## cubic ScMnRh₂ in Fm3̄m, cubic
r2SCAN+rVV10 results
ρ: 8.44 g/cc
cohesive energy of the solid: 5.60 eV/atom
density of states at the Fermi level: 0.562 per eV per atom

## rhombohedral YbOCl in R3̄m, rhombohedral
r2SCAN+rVV10 results
ρ: 6.81 g/cc
energy above the convex hull of competing phases: -114 meV per atom
cohesive energy of the solid: 5.28 eV/atom

## tetragonal LaRh₂As₂ in I4/mmm, tetragonal
r2SCAN results
ρ: 8.60 g/cc
energy above the convex hull of competing phases: 77 meV per atom
cohesive energy of the solid: 5.10 eV/atom
density of states at the Fermi level: 0.90 per eV per atom

## monoclinic GeIrTe in P2₁/c, monoclinic
PBE results
ρ: 10.50 g/cc
energy above the convex hull of competing phases: -121 meV per atom
cohesive energy of the solid: 4.89 eV/atom

## Mn2Co4BeZn in P4/mmm
r2SCAN results
ρ: 7.97 g/cc
cohesive energy of the solid: 3.83 eV/atom
density of states at the Fermi level: 0.93 per eV per atom

## trigonal FeAu₃Al₆ in P3m1, trigonal
r2SCAN results
ρ: 8.17 g/cc
energy above the convex hull of competing phases: 96 meV per atom
cohesive energy of the solid: 3.99 eV/atom
density of states at the Fermi level: 0.24 per eV per atom

## trigonal BaCoO₂ in P3₁21, trigonal
r2SCAN+U+rVV10 results
ρ: 5.71 g/cc

## tetragonal CsMnTe₂ in I4̄m2, tetragonal
HSE06 results
ρ: 4.71 g/cc

## monoclinic Rb₂Mn₃O₄ in C2/c, monoclinic
r2SCAN results
ρ: 4.67 g/cc
cohesive energy of the solid: 4.25 eV/atom

## rhombohedral LiSbS₂ in R3̄m, rhombohedral
r2SCAN results
ρ: 3.92 g/cc
energy above the convex hull of competing phases: 60 meV per atom
cohesive energy of the solid: 3.23 eV/atom

## Ba2H2O in P-3m1
r2SCAN+rVV10 results
ρ: 4.84 g/cc
energy above the convex hull of competing phases: 75 meV per atom
cohesive energy of the solid: 3.85 eV/atom

## trigonal Rb₂Au₇ in P3̄m1, trigonal
r2SCAN results
ρ: 12.64 g/cc
energy above the convex hull of competing phases: 115 meV per atom
cohesive energy of the solid: 2.97 eV/atom
density of states at the Fermi level: 0.25 per eV per atom